tetragonal copper manganese hafnium sulfide (Cu$_2$MnHfS$_4$) (I-42m, No. 121) | DFT (PBEsol) (remark: not the ground state) | electron band mass: 1.60 m_0
tetragonal Al$_2$GaBAs$_4$ (P-42m, No. 111) | r2SCAN+rVV10 | electron band mass: 0.22 m_0
rhombohedral sodium indium oxide (NaInO$_2$) (R-3m, No. 166) | revPBE+D3 | electron band mass: 0.28 m_0
orthorhombic SnGeO$_2$ (Cmc2$_1$, No. 36) | rev-vdW-DF2 | electron band mass: 0.45 m_0
trigonal GeBi$_2$Sb$_2$S$_7$ (P3m1, No. 156) | rev-vdW-DF2 | electron band mass: 0.22 m_0
trigonal Ga$_4$Al$_2$P$_3$As$_3$ (P3m1, No. 156), +0.5% uniaxial strain along [11-20] | DFT-LDA | electron band mass: 0.11 m_0
AlB3N3P (Cm), +1% biaxial strain in the (001) plane | GFN1-xTB (tight binding) | electron band mass: 1.13 m_0
W2MoS6, sheet, -1% biaxial strain in its plane | DFT (PBE) | electron band mass: 0.44 m_0
orthorhombic Zn$_4$STe$_2$Se (Pmm2, No. 25) | mBJ | electron band mass: 0.22 m_0
orthorhombic lanthanum aluminum oxide (LaAlO$_3$) (Imma, No. 74), at 3 GPa | DFT (PBE) | electron band mass: 0.63 m_0
rhombohedral scandium gallium aluminum oxide (Sc$_2$GaAlO$_6$) (R3, No. 146) | DFT (PBEsol) | electron band mass: 2.34 m_0
orthorhombic yttrium selenide (Y$_2$Se$_3$) (Pnma, No. 62) | DFT-LDA (remark: doubtful: the gap is so narrow that the bands may be inverted) | electron band mass: 0.40 m_0